First-principles data

compound; symmetry; method; result; experiment
Tl₃RbCs₂I₆; C2/m, monoclinic; r2SCAN+rVV10; "mean Bader effective charge Q_B of Cs 0.80 e; mean Bader effective charge Q_B of Rb 0.82 e; mean Bader effective charge Q_B of Tl 0.61 e; mean Bader effective charge Q_B of I -0.71 e"; -
Ir₃WV₂; P4/mmm, tetragonal; DFT (r2SCAN); "C11 604 GPa; C12 120 GPa; C13 223 GPa; C33 501 GPa; C44 179 GPa; C66 81.8 GPa"; -
RaB₁₂H₁₂; P31c, trigonal; DFT (r2SCAN); r2SCAN band gap without spin-orbit coupling 6.10 eV; -
Zn₃Cu₁₂Si; P4/mmm, tetragonal; DFT (r2SCAN); "CIE 1976 lightness 87; a* 4; b* (CIELAB color) 17; CIELAB chroma C* 17"; -
La4Sb2AsS; P2/m; r2SCAN+rVV10; theoretical band gap E_g 0.00 eV; -
Nb₁₁Hf; Cmmm, orthorhombic; DFT (r2SCAN); "electric field gradient (EFG) V_zz at hafnium nuclei -2.91 ×10²¹ V/m²; η of the EFG at Hf 0.48; absolute value of eQV_zz/h at the hafnium nucleus 237 MHz; max. NQR freq. (Hf) 49.6 MHz"; -
Pt₅Ti₃; Fmmm, orthorhombic; DFT (r2SCAN); electronic density of states at the Fermi level N(E_F) 0.45 per eV per atom; -
MnB₂; Immm, orthorhombic; DFT (r2SCAN); magnetic moment 0.12 Bohr magnetons per atom; MnB2 (AlB2 type, P6/mmm): saturation moment per atom = 0.0833 μB (bulk magnetic measurements)
AuCuCs₄As₂; C2/m, monoclinic; hybrid DFT (HSE06); theoretical band gap E_g 1.50 eV; -
PdScCa; P4/nmm, tetragonal; DFT (r2SCAN); "absolute value of eQV_zz/h at the scandium nucleus 5.41 MHz; max. NQR freq. (Sc) 1.16 MHz; electric field gradient (EFG) V_zz at palladium nuclei -7.20 ×10²¹ V/m²; η of the EFG at Pd 0.00; absolute value of eQV_zz/h at the palladium nucleus 115 MHz; max. NQR freq. (Pd) 34.5 MHz"; -
Ba2ZrMoO6; I4/mmm; r2SCAN+U shifted to the HSE06 gap; "long-wavelength refractive index 2.26; clamped-ion dielectric permittivity ε(∞) 5.11; RI at 589 nm 2.38; static electronic birefringence 0.030; birefringence at 589 nm 0.033; absorption threshold for vertical transitions at α = 1 μm⁻¹ 2.96 eV"; -
Ga₃Rh₂Ca; P6/mmm, hexagonal; DFT (r2SCAN); "small-sphere absorption in water over the 400–700 nm range 25 μm²/μm³; small-sphere absorption in water over the 700–1350 nm range 4.5 μm²/μm³"; -